{"formula": "MgHg2", "sg": "I4/mmm, #139", "xc": "r2SCAN + Boltzmann transport with electron-phonon scattering", "remark": "this method missed its lab check on Hall coefficients for a constant mean free path", "ordinary weak-field Hall coefficient at 295 K (negative if electron-like) (field along a) [×10⁻¹⁰ m³/C]": -1.35, "ordinary weak-field Hall coefficient at 295 K (negative if electron-like) (field along c) [×10⁻¹⁰ m³/C]": -1.90, "ordinary weak-field Hall coefficient at 295 K (negative if electron-like) (averaged over directions) [×10⁻¹⁰ m³/C]": -1.53, "phonon-limited Hall mobility at 295 K (from the means over directions) [cm²/(V s)]": 9.8}
{"formula": "AlF adsorbed on the Al/Ni-terminated NiAl(110) surface", "xc": "detailed balance with unit sticking on r2SCAN+rVV10//rev-vdW-DF2", "remark": "the same calculation in rev-vdW-DF2 missed its lab check on binding energies", "log10 of the desorption rate constant in s⁻¹ (200 °C)": -12.5, "log10 of the desorption rate constant in s⁻¹ (300 °C)": -7.6, "log10 of the desorption rate constant in s⁻¹ (400 °C)": -4.2}
{"formula": "amorphous 4:2:3 indium-gallium-zinc oxide", "case": "Zn atom (neighbours O at 1.92, 1.98, 2.13 and 2.29 Å; H at 1.69 Å; nearest metal Ga at 2.99 Å; 1.69 Å from the defect) at interstitial H (charge -1; as H on metal; nearest metals Zn at 1.7 Å, In at 2.0 Å, Ga at 2.5 Å, Zn at 3.0 Å and In at 3.1 Å)", "xc": "r2SCAN ΔSCF", "remark": "not checked against measurements; a learned potential made the glass; usually not the lowest form at this charge; includes a lasting rearrangement of the glass; without the cell's charged background, about 0.2 eV higher per unit of positive charge", "core-level Zn 2p binding-energy shift (relative to its element's mean in the defect-free film) [eV]": -0.04}
{"formula": "surface reaction HCOO_ads → HCO_ads + O_ads on single-crystal Mo(111)", "xc": "r2SCAN+rVV10//rev-vdW-DF2", "remark": "not checked against measurements", "reaction energy (each species adsorbed separately) [eV]": -0.32}
{"formula": "oxygen vacancy in amorphous indium–zinc oxide (In:Zn atomic ratio 5:1)", "case": "174-atom sample no. 7, Fermi level at the conduction band minimum, against ½O2", "xc": "HSE06 (relaxed in HSE06)", "remark": "a learned potential made the glass; not checked against measurements; the highest saddle's energy is only estimated; corrected for the glass's own relaxation", "lowest formation energy plus long-range migration barrier (charge +2) [eV]": 1.76}
{"formula": "MFM capacitor at 0 V (ferroelectric: tetragonal P4mm PbTiO3 (001), both electrodes: Pt (001))", "case": "17 cation planes thick, ending in TiO2, at -3% biaxial strain, fcc Pt strained to fit the film, abrupt single-domain model, planes counted from the interface that the polarization points away from", "xc": "r2SCAN+rVV10", "remark": "not checked against measurements", "density of states at the Fermi level in cation plane 13 [per eV per cation]": 8.5e-05, "density of states at the Fermi level in cation plane 14 [per eV per cation]": 0.00039, "density of states at the Fermi level in cation plane 15 [per eV per cation]": 0.0067, "density of states at the Fermi level in cation plane 16 [per eV per cation]": 0.022, "density of states at the Fermi level in cation plane 17 [per eV per cation]": 0.23}
{"formula": "HCl-induced splitting of InCl2(H2O)-AsH2 (InAs model cluster) at its In–As bond under aqueous conditions", "case": "3 further explicit waters, etchant at 1 mol/L, its parts already together, a path on which the metal first binds the new group", "xc": "ωB97M-V/SMD//B3LYP-D4", "remark": "this method missed its lab check; includes the metal's uptake of water; the metal may hold too few waters", "Gibbs energy of the reactant complex relative to the separated reactants (25 °C) [kJ/mol]": 14.5, "Gibbs energy of the first transition state relative to the separated reactants (In-Cl forms, 25 °C) [kJ/mol]": 26.8, "Gibbs energy of the first intermediate relative to the separated reactants (with the bond whole and a new group other than water on the metal, 25 °C) [kJ/mol]": -14.5, "Gibbs energy of the second transition state relative to the separated reactants (H transfer, 25 °C) [kJ/mol]": 36.5, "Gibbs energy of the second intermediate relative to the separated reactants (with the bond whole and a new group other than water on the metal, 25 °C) [kJ/mol]": -15.5, "Gibbs energy of the product complex relative to the separated reactants (25 °C) [kJ/mol]": -3.6}
{"formula": "a-In-Zn-O (cation ratio In:Zn = 1:3)", "case": "O atom (bonded to 1 In and 3 Zn; 3.83 Å from the defect) at interstitial H (charge +1; as a hydroxyl; nearest metals Zn at 2.5 Å, Zn at 2.5 Å, Zn at 2.6 Å, Zn at 2.6 Å and Zn at 2.6 Å)", "xc": "HSE06 on r2SCAN geometries", "remark": "such values missed their lab check; a learned potential made the glass; includes a lasting rearrangement of the glass", "quadrupole coupling C_Q of ¹⁷O [MHz]": -2.22}
{"formula": "clean Si(001)-(2×1) surface", "case": "reaction PH3(g) → PH2* + H* (dissociative adsorption) at neighbouring atoms of two dimers in one row (bare Si and bare Si), 2.36 nm² cell", "xc": "r2SCAN+rVV10", "remark": "not checked against measurements; the path was followed in a higher electronic state", "reaction energy (from the separated reactants to the product) [eV]": -2.26}
{"formula": "N vacancy near the interface of Al0.25Ga0.75N strained in-plane to the GaN(0001) lattice", "case": "3.6 Å into the GaN from interface 2, the N face, (000-1), of GaN against Al0.25Ga0.75N, at a site bonded to 4 Ga", "xc": "HSE06", "remark": "one site in one model; this method missed its lab check", "effective correlation energy U (charge +2) [eV]": -0.11, "effective correlation energy U (charge +1) [eV]": 2.66, "effective correlation energy U (charge 0) [eV]": 0.07}
{"formula": "N in place of O at the 180° domain wall on (010) in polar orthorhombic (Pca21) HfO2", "case": "with the tetragonal pattern kept and the polar layers in register, charge -1, defect at (0.25, 0.75, 0.25) of the non-polar parent's cell, 3-fold O site, one defect per 53 Å² of wall", "xc": "LDA on r2SCAN+rVV10 geometries", "remark": "not checked against measurements; uncorrected for its images' field, which can attract the wall", "size of its energy difference between the two domains [eV]": 0.000}
{"formula": "a-SiO2 slab with 4.1 surface OH per nm²", "case": "reaction O-H* + RuCp2 → O-Ru(C5H5)* + CpH (RuCp2 = bis(cyclopentadienyl)ruthenium) at a full inhibitor layer of (dimethylamino)trimethylsilane (bound by SiMe3(NMe2) + H* → SiC3H9* + C2H7N; 2.8 per nm²), 1.45 nm² cell, gas at 10 Pa", "xc": "transition-state theory on HSE06-D3(BJ)//r2SCAN+rVV10", "remark": "not checked against measurements; one patch of a glass that a learned potential made; the slab has a lower form; with estimated vibrations", "log10 of the net rate per site in s⁻¹, ignoring competing reactions (150 °C)": -44.7, "log10 of the net rate per site in s⁻¹, ignoring competing reactions (250 °C)": -36.3, "log10 of the net rate per site in s⁻¹, ignoring competing reactions (350 °C)": -30.6}
{"formula": "a-HfO2 slab with 6.7 surface OH per nm²", "case": "reaction O-H* + HfCp2Me2 → O-Hf(C5H5)Me2* + CpH (HfCp2Me2 = bis(cyclopentadienyl)dimethylhafnium) at a full inhibitor layer of butanethiol (bound by BuSH + OH* → C4H9S* + H2O; 3.3 per nm²), 1.19 nm² cell", "xc": "ωB97M-V//r2SCAN+rVV10", "remark": "not checked against measurements; a surface atom is drawn up, over an unknown barrier; one patch of a glass that a learned potential made", "reaction energy (from the separated reactants to the adsorbed products) [eV]": 1.19}
{"formula": "GaAs", "case": "I atom occupying an As lattice site (I_As), charge +2", "xc": "PBEsol (partly with r2SCAN force constants) + T-matrix", "remark": "not checked against measurements; the defect's scattering is probably a little low; a weak resonance can come from the cell's size", "resonant phonon-scattering frequency [THz]": 3.4}
{"formula": "wurtzite AlN with 4.17% Sr and 4.17% Hf on the cation sublattice", "case": "stress-free, one quasi-random Al44Sr2Hf2N48 cell, single domain", "xc": "PBEsol", "remark": "not checked against measurements", "elastic constant C11 [GPa]": 332, "elastic constant C12 [GPa]": 134, "elastic constant C13 [GPa]": 112, "elastic constant C33 [GPa]": 303, "elastic constant C44 [GPa]": 98}
{"formula": "reduced-density amorphous InGaZnO4 (ρ = 4.75 g cm⁻³)", "case": "O vacancy holding two H (charge +1; as two H on metals; the missing O was bonded to 1 In and 3 Zn; nearest metals Zn at 1.8 Å, In at 2.0 Å, Zn at 2.1 Å, Zn at 3.0 Å and Zn at 3.1 Å)", "xc": "LAK on r2SCAN geometries", "remark": "not checked against measurements; a learned potential made the glass; the structure isn't a minimum in HSE06; this form is never the stable one in HSE06", "standard deviation of the whole ESR pattern from In, Ga and H hyperfine splittings [mT]": 26.9, "standard deviation of the whole ESR pattern from In, Ga and H hyperfine splittings (without the nucleus that adds most) [mT]": 19.4, "participation ratio of the spin (as a share of a cell of about 170 atoms)": 0.026}